the product complex of the gas-phase ligand exchange Nb((CH3)3CN)(N(CH3)2)3 + SiH(CH3)3 → NbH((CH3)3CN)(N(CH3)2)2 + Si(CH3)3(N(CH3)2), singlet / ωB97X-D3(BJ) / d(Si–N) for the bond formed by the reaction: 1.81 Å / Mayer bond order (MBO) of the Si–N bond created during the reaction: 0.81
p(2×2)-O on Ru(0001) at a quarter monolayer in hcp hollows, band of the bend of CH bonded to two C and Pt (mixed with the C-C stretch of CH bonded to two C and Pt; the 3rd highest in wavenumber of 7 such; 2 modes per cell) at the reacting site after the step Pt(MeCp)Me3 → Pt(MeCp)Me2* + Me*, supercell cross-section 1.0 nm² / rev-vdW-DF2 (remark: such values missed their lab check in r2SCAN+rVV10; the product may have lower forms) / intensity-weighted mean harmonic frequency: 1029 cm-1
the aqueous equilibrium [Pb(C2H4NO2)(H2O)3]⁺ ⇌ [Pb(C2H4NO2)(OH)(H2O)] + H2O + H⁺, ligand, in any protonation state: glycinate / PBE0-D3(BJ)/SMD//B3LYP-D4 with no outer waters and a literature proton hydration energy (remark: the same calculation in ωB97M-V/SMD missed its lab check; the method's mean absolute error on like measurements is 4.1 log units) / pK_a at 25 °C: 8.4
amorphous oxide of In and Zn in the atomic ratio 1:2, In atom (bonded to 6 O; 3.80 Å from the defect) at interstitial H (charge -1; as H on metal; nearest metals Zn at 1.6 Å, In at 1.9 Å, Zn at 2.1 Å, Zn at 2.6 Å and Zn at 3.2 Å) / r2SCAN (remark: such values missed their lab check, which had only other elements; a learned potential made the glass; usually not the lowest form at this charge) / indium-115 quadrupolar coupling C_Q: 160 MHz / asymmetry parameter η of the electric field gradient tensor: 0.29
gaseous AlCl2(OSiMe3), name: dichloro(trimethylsiloxo)aluminium / CCSD(T)//ωB97X-D3(BJ) (remark: not checked against measurements) / ionisation energy (vertical): 10.61 eV / adiabatic ionization energy: 9.43 eV / electron affinity (adiabatic): 1.04 eV / anion vertical detachment energy: 2.48 eV
tetragonal W2N of β-Mo2N type, bare (001) surface, ordered monolayer of the carboxylic acid C19H38O2 (R-COOH → RCOO* + ½ H2, R = octadecyl), areal density 3.64 nm⁻², 2-molecule supercell / BEEF-vdW on rev-vdW-DF2 geometries (remark: this kind of calculation missed its lab check; such changes were mostly too negative) / overlayer-induced change in work function ΔW: -1.13 eV
α-cristobalite SiO2(101) slab bearing 4.9 single silanols (≡Si-OH) per square nanometer of surface, band of the bend of OH bonded to Al (mixed with the motion of the slab's own bonds; the lower in wavenumber of 2 such; one mode per cell) at the reacting site before the step Al-O-H* + HfCl4 → Al-O-HfCl3* + HCl (earlier: AlMe3 monomer binds at O-H and loses Me as CH4, then H2O replaces the grafted group's Me with OH, releasing CH4 (twice)), supercell cross-section 1.6 nm² / r2SCAN+rVV10 (remark: less sure, as it couples to atoms that were held) / relative contribution of the named vibration to the band: 51 %
CH3 adsorbed on Ni-terminated δ-Ni2Si(100) (axes b < a < c) precovered with 2.9 PF3 per nm², 1.05 nm² cell / RPBE//rev-vdW-DF2 (remark: the same calculation in rev-vdW-DF2 missed its lab check on clean surfaces) / surface binding energy of the adsorbate, Eb (negative if bound): -1.62 eV / ΔE_ads relative to the clean surface (positive = weaker adsorption): 0.02 eV
amorphous indium gallium zinc oxide with an atomic ratio of In:Ga:Zn = 1:4:1, H atom (neighbours Zn at 1.65 Å (which has 4 O), Zn at 1.69 Å (3 O); nearest O at 2.41 and 2.65 Å) at interstitial H (charge -1; as H on metal; nearest metals Zn at 1.7 Å, Zn at 1.7 Å, Ga at 2.6 Å, Ga at 3.1 Å and In at 3.3 Å) / LAK on r2SCAN geometries (remark: such values missed their lab check, which had only other elements; a learned potential made the glass; usually not the lowest form at this charge; the sign means little, as η is near 1) / ²H NMR quadrupolar coupling parameter C_Q: -0.044 MHz / asymmetry parameter η of the electric field gradient tensor: 0.97
platinum silicide (PtSi) (Pnma, no. 62), O interstitial / LAK + defect scattering theory (remark: not checked against measurements; the crystal distorts easily, so it may depend on the cell; may depend on the cell's size; another form has nearly the same energy) / orientationally averaged specific residual resistivity (dilute limit): 40.9 μΩ cm per at.%
reaction Hf(N(CH3)2)4(NH)* → Hf(HN(CH3)2)(N(CH3)2)3N* on Hf/N-terminated HfN(100) / rev-vdW-DF2 / length of the breaking N-H bond in the transition state: 1.37 Å / transition-state N–H distance for the bond being formed: 1.32 Å / absolute value of the transition-state imaginary frequency, frozen slab: 1455 cm-1 / net charge on the adsorbate at the saddle point (Bader partitioning): -1.50 e / ΔZPE‡ (forward): -0.05 eV
an O vacancy holding one H in amorphous In-Ga-Mg oxide (In:Ga:Mg = 1:1:1), mean over sites, Fermi level at the conduction band minimum, against ½O2 and ½H2 / DD-PBE0 (remark: a learned potential made the glass; not checked against measurements; some of its traps are shallow in r2SCAN, and may ionise in a larger cell) / formation energy in charge state -1: 3.76 eV
a single Nb adatom at an A step (with a square microfacet) of Re(0001) / transition-state theory on RPBE with r2SCAN+rVV10's prefactor (remark: the same calculation in r2SCAN+rVV10 missed its lab check on barriers) / terrace site-to-site jump frequency per path at 25 °C: 1.6e+07 s⁻¹ / terrace site-to-site jump frequency per path at 100 °C: 1.8e+08 s⁻¹ / terrace site-to-site jump frequency per path at 250 °C: 2.7e+09 s⁻¹ / terrace site-to-site jump frequency per path at 400 °C: 1.3e+10 s⁻¹
zinc(II) oxide (ZnO), vacancy on the O sublattice paired with Ga replacing Zn, spin state with total moment 0 μB for defect charge +3 and 1 μB for defect charge +2, metastable form of the defect at charge +3 / HSE06 (remark: one charge is never the lowest (negative U); the pair isn't bound at some charges; from an extrapolated curve; such values missed their lab check) / reorganisation energy λ for q = +2, starting at the q = +3 equilibrium geometry: 1.14 eV / Huang–Rhys factor for lattice relaxation after the charge-state change +3 → +2, evaluated in charge state +2: 51
vapor-phase ligand metathesis of SiF4 with SiH2I2 giving SiF3I and SiH2FI / transition-state theory with Eckart tunneling on PBE0-D3(BJ)//ωB97X-D3(BJ) (remark: not checked against measurements) / log10 of the high-pressure-limit rate constant (cm³ molecule⁻¹ s⁻¹) at 100 °C: -36.8 / log10 of the high-pressure-limit rate constant (cm³ molecule⁻¹ s⁻¹) at 200 °C: -32.0 / log10 of the high-pressure-limit rate constant (cm³ molecule⁻¹ s⁻¹) at 300 °C: -28.9 / log10 of the high-pressure-limit rate constant (cm³ molecule⁻¹ s⁻¹) at 400 °C: -26.7
Au monomer at a close-packed step on Ag(100) / PBEsol (remark: the same calculation in r2SCAN+rVV10 missed its lab check on metal adatoms) / E_ads at the step foot (vs. free atom, negative = bound): -3.604 eV